crystal  space group  case  method  remark  result
crystalline LiF  Fm-3m  etch reaction LiF(s) + PEt3(g) → LiF(PEt3)(g)  r2SCAN+rVV10  -  energy of the overall reaction per atom removed 2.22 eV
In-Ga-Zn oxide (amorphous, 2:1:3 metal atomic ratio)  -  O atom (neighbours Ga at 1.85 Å (which has 4 O), Ga at 1.86 Å (5 O), Zn at 1.91 Å (4 O)), melt-quench model no. 1, without defects, 1 eV smearing, energy calibration from the experimental ZnO peak position  r2SCAN with half a core hole  not checked against measurements; a learned potential made the glass  maximum cross-section σ<sub>max</sub> of the 1st of 4 O K-edge absorption peaks 1.22 Mb; O K-edge XANES peak height (absolute cross section, 2nd of 4 peaks) 0.91 Mb; O K-edge absorption cross section at the 3rd of 4 peaks 0.82 Mb; photoabsorption cross-section σ at O K-edge peak 4 of 4 0.59 Mb